First-principles data

Calculations on Sr₈Pd₃Pt₂ in Cmmm with DFT (r2SCAN) yield a volume per atom of 31.1 A^3/atom.